First-principles data

At the optB88-vdW//rev-vdW-DF2 level, *MoF6 → *MoF5 + *F on t-MoSi2(112) (tetragonal phase, Si-terminated) (remark: the same calculation in rev-vdW-DF2 missed its lab check; the saddle is mainly another motion than the bond's breaking) shows a forward activation barrier from the adsorbed reactant of 0.35 eV and an apparent activation energy relative to the gas-phase reactant of -2.34 eV. At the vdW-DF2 level, TaF5 on clean Co(0001) (adsorbed without dissociation, 1.19/nm²) (remark: the same calculation in r2SCAN+rVV10 missed its lab check; counts from the monomer, though the vapour can be largely dimers) shows an adsorption energy (negative if bound) of -0.40 eV. According to DFT (r2SCAN), In replacing Al at the I_1 fault, (0001) plane, in hexagonal AlN (aluminium nitride) [P63mc] (defect charge of 0) has an indium Bader net charge at the nearest site to the fault plane of 1.55 e, a d_NN(In), site closest to fault plane of 2.093 Å, a Bader charge on In in the bulk-like region far from the fault of 1.56 e, a distance between In and its closest neighboring atom, far from the fault of 2.092 Å and a relaxation volume Ω_rel in the bulk-like region distant from the fault of 8.9 Å^3. According to r2SCAN+rVV10//rev-vdW-DF2, loss of one H atom from adsorbed CH2NH to the surface, forming CHNH* and H*, on Al-terminated Al3Ta(110) (remark: not checked against measurements) has a Δ_rE for separately adsorbed species of 0.73 eV.